{"compound": "ZrHfSe4", "space_group": "C2/m", "method": "rVV10", "formation energy [eV/atom]": -1.30}
{"compound": "BiAlSe2", "space_group": "C2/c", "method": "r2SCAN meta-GGA", "formation energy [eV/atom]": -0.67}